Calculations on hexagonal LuYO3 [P63/mmc] (-3.6% uniaxial strain along [0001]) with MACE-MPA-0 (machine-learned potential) yield an energy relative to the unstrained cell of 10.38 meV/atom and a uniaxial stress, positive in tension of -6.190 GPa.
With MACE-MPA-0 (machine-learned potential), we obtain for cubic ordered Ba0.5Sr0.5TiO3 [Fm-3m] (+2.4% biaxial strain in the (001) plane, other dimensions held) an energy relative to the unstrained cell of 17.25 meV/atom and a mean in-plane stress, positive in tension of 8.488 GPa.
With MACE-MPA-0 (machine-learned potential), we obtain for tetragonal NiAgSrAs2 [I-4m2] (+1% biaxial strain in the (001) plane) an energy relative to the unstrained cell of 1.055 meV/atom and a mean in-plane stress, positive in tension of 0.812 GPa.
With PBE+D3(BJ), we obtain for trigonal ordered AlSe0.75S0.25 [P3m1] (-0.5% biaxial strain in the (0001) plane) an energy relative to the unstrained cell of 0.556 meV/atom and a mean in-plane stress, positive in tension of -0.602 GPa.
With DFT-PBE, we obtain for orthorhombic SnPbSSe [Pmm2] (+2.4% shear strain between [100] and [010]) an energy relative to the unstrained cell of 0.833 meV/atom and a shear stress of 0.400 GPa.
With PET-OMat-S (machine-learned potential), we obtain for orthorhombic Sn2Cu2AuAg3 [Amm2] (-1.5% biaxial strain in the (001) plane) an energy relative to the unstrained cell of 2.121 meV/atom and a mean in-plane stress, positive in tension of -1.213 GPa.
Calculations on orthorhombic SnSe [Cmcm] (-0.5% uniaxial strain along [100]) with rVV10 yield an energy relative to the unstrained cell of 0.132 meV/atom and a uniaxial stress, positive in tension of -0.287 GPa.
With PET-OMat-S+D3(BJ) (machine-learned potential), we obtain for a freestanding sheet of AuHO2 (-0.75% uniaxial strain along a shortest lattice vector) an energy relative to the unstrained cell of 0.629 meV/atom and a uniaxial stress, positive in tension of -0.715 N/m.